Simulation summary

crystal & case & functional & remark & result \\
\hline
amine-functionalized monoclinic HfO$_{2}$(001) bearing 3.8 bridging NH$_{2}$ and 3.8 bridging OH groups per square nanometer & reaction O-H* + MoO2Cl2 → O-MoO2Cl* + HCl at a full inhibitor layer of aniline (bound by aniline + NH2* → C6H6N* + NH3; 3.8 per nm²), surface cell area 1.06 nm² & r²SCAN+rVV10 & not checked against measurements; from a constrained structure, not a true saddle; the slab has a lower form & ΔE‡ relative to the separated reactants 1.02 eV; E$_{a}$ from the adsorbed state 1.63 eV; change in transition-state energy due to the inhibitor (inhibited − uninhibited, most favorable site on each) 1.74 eV \\
Ru(0001) (clean surface) & reaction [C2H3O2]* + HfCp2Me2 → Me* + [C2H3O2]Hf(C5H5)2Me* (HfCp2Me2 = bis(cyclopentadienyl)dimethylhafnium) at a full inhibitor layer of acetic acid (bound by AcOH → C2H3O2* + ½ H2; 7.6 per nm²), less one molecule per cell,, cell footprint 1.57 nm², gas pressure set to 10 Pa & transition-state theory on optB88-vdW//r²SCAN+rVV10 & not checked against measurements; a product has no bond to the surface, and might desorb; an unconfirmed saddle; with estimated vibrations & log10 of the net turnover frequency in s⁻¹ at 150 °C, neglecting competing reactions -18.7; log10 of the net turnover frequency in s⁻¹ at 250 °C, neglecting competing reactions -15.8; log10 of the net turnover frequency in s⁻¹ at 350 °C, neglecting competing reactions -13.8 \\
bare (100) face of TiN & MoCl5 adsorbed on a full inhibitor layer of CF3C2H4SH (bound by CF3C2H4SH → C3H4SF3* + ½ H2; 5.6 per nm²), less one molecule per cell,, surface cell area 1.78 nm² & r²SCAN+rVV10 & not checked against measurements; its electronic state is in doubt & molecular adsorption energy (negative if bound) -0.59 eV \\
W(110) (clean surface) & reaction HfCp(NMe2)3 → Hf(C5H5)(NMe2)2* + NMe2* (HfCp(NMe2)3 = (cyclopentadienyl)tris(dimethylamido)hafnium) at a full inhibitor layer of 1-octanethiol (bound by OctSH → C8H17S* + ½ H2; 6.1 per nm²), surface cell area 1.48 nm² & rev-vdW-DF2//r²SCAN+rVV10 & not checked against measurements; a structure isn't fully relaxed; a surface atom is drawn up, over an unknown barrier; from a constrained structure, not a true saddle & ΔE‡ relative to the separated reactants 10.81 eV; E$_{a}$ from the adsorbed state 11.25 eV; change in transition-state energy due to the inhibitor (inhibited − uninhibited, most favorable site on each) 13.19 eV \\
non-crystalline SiO$_{2}$ with an areal fluorine density of 4.1 atoms nm⁻² & reaction F* + MoOCl4 → MoOFCl4* (bound by one of its O in the place of that F), cell footprint 1.45 nm², gas pressure set to 10 Pa & transition-state theory on rev-vdW-DF2//r²SCAN+rVV10 & this method missed its lab check on sticking probabilities; one patch of a glass that a learned potential made; the slab has a lower form; with estimated vibrations & base-10 logarithm of the unimolecular rate constant from the adsorbed state in s⁻¹ at 250 °C -0.9 \\